First-principles data

r2SCAN on a learned potential's paths gives migration of the Ba interstitial in BaAl2O4 (barium aluminate) (No. 182) (ion charge: 2, path: the easiest) an activation barrier for hopping of 1.13 eV. HSE06 on a learned potential's paths gives vacancy-mediated Gd self-diffusion in orthorhombic GdTiO3 (ion charge: 3, path: the easiest) an activation barrier for hopping of 2.95 eV. r2SCAN gives Zn-vacancy-assisted migration of Zn-site Al in zinc blende ZnS (charge state -1) (remark: this method missed its lab check) an E_m (3D) of 1.51 eV. HSE06 predicts that migration of the Fe interstitial in monoclinic hafnia (No. 14) (charge state 0, unpaired electrons: 2) has an energy barrier for migration within the (1 0 0) plane of 2.46 eV. RPA+ on HSE06's orbitals predicts that migration of the Cl interstitial in rutile titanium dioxide (charge state +1) (remark: r2SCAN's value in the smaller cell, where this and the later corrections are taken, differs from the larger cell's by 0.20 eV; this method missed its lab check) has a diffusion barrier along [0 0 1] of 1.05 eV. RPA+ on HSE06's orbitals predicts that migration of the vanadium interstitial in 3C-silicon carbide (charge state 0, unpaired electrons: 5) (remark: In r2SCAN, at the highest saddle, a mostly filled level lies 0.13 eV above the host's conduction edge, so with that method's gap the defect may not hold this charge there; If the spin changes on the way, to 3 unpaired electrons, the barrier in r2SCAN could be as low as 2.88 eV; If the spin changes on the way, to 3 unpaired electrons, the barrier in HSE06 could be as low as 2.90 eV; If the spin changes on the way, to 1 unpaired electrons, the barrier in r2SCAN in the smaller cell could be as low as 3.09 eV; this method missed its lab check) has an E_m (3D) of 3.70 eV. r2SCAN gives migration of the vanadium interstitial in monoclinic zirconium dioxide (charge state +5) (remark: this method missed its lab check) a diffusion barrier along [1 0 1] of 2.22 eV. RPA+ on r2SCAN's orbitals predicts that C migration by the vacancy mechanism in Al2O3 (θ-phase, on O's site, paired with a vacancy of O, charge -2) (remark: At the highest saddle the closed shell isn't the lowest electronic state; this method missed its lab check) has a diffusion barrier along [0 1 0] of 4.02 eV. HSE06 predicts that migration of the P interstitial in α-quartz silica (No. 154) (charge state +1) (remark: The lowest form's or the saddle's largest moves, in the smaller cell and then in HSE06, add up to over 0.8 Å, so HSE06's value is less sure) has a migration energy barrier along the [0 0 1] direction of 1.02 eV. HSE06 gives Ca migration by the interstitial mechanism in AlN (wurtzite, charge +2) (remark: this method missed its lab check) a (0 0 1) in-plane migration barrier of 0.74 eV. HSE06 gives O-vacancy-assisted migration of O-site Cl in tetragonal tin monoxide (No. 129) (charge state +3) (remark: The lowest form's or the saddle's largest moves, in the smaller cell and then in HSE06, add up to over 0.8 Å, so HSE06's value is less sure) an energy barrier for migration within the (0 0 1) plane of 0.89 eV. HSE06 predicts that migration of the C interstitial in zinc blende aluminum arsenide (No. 216) (charge state 0, unpaired electrons: 2) (remark: The search reached its limit of time before it had tried every likely hop, so a lower path is likelier than usual; If the spin changes on the way, to 0 unpaired electrons, the barrier in r2SCAN could be as low as 0.93 eV; If the spin changes on the way, to 0 unpaired electrons, the barrier in HSE06 could be as low as 0.80 eV) has an E_m (3D) of 1.53 eV. RPA+ on HSE06's orbitals predicts that migration of the Ge interstitial in diamond-cubic silicon (charge state 0) has an E_m (3D) of 0.52 eV. r2SCAN gives migration of the Zr interstitial in zinc blende gallium antimonide (No. 216) (charge state +2, unpaired electrons: 2) (remark: If the spin changes on the way, to 0 unpaired electrons, the barrier in r2SCAN could be as low as 1.59 eV) an E_m (3D) of 1.71 eV. r2SCAN+rVV10 on a learned potential's paths gives Mg migration by the vacancy mechanism in Mg3CdTe4 (P-43m) (charge: 2, path: the easiest) an activation barrier for hopping of 0.78 eV. r2SCAN on a learned potential's paths gives migration of the Si interstitial in CoNiSi4 (No. 123) (path: the easiest) an activation barrier for hopping of 1.36 eV.